r²SCAN molecular dynamics gives one impact of a neutral 25 eV Ar atom on α-cristobalite SiO₂(101) bearing 4.9 single silanols per nm² plus 2.5 added HF per nm² (perpendicular impact, aimed 1.30 Å laterally from an O atom lying 1.1 Å beneath the top and 0.26 Å from a Si atom 2.1 Å beneath the top, 0 K slab) (remark: not checked against measurements; one trajectory, not a mean) a kinetic energy of the reflected Ar of 2.13 eV, a share of its energy that the reflected Ar keeps of 8.5 %, an exit angle of the reflected Ar (from the normal) of 29 degrees and a scattering angle of the reflected Ar (from its incident direction) of 151 degrees.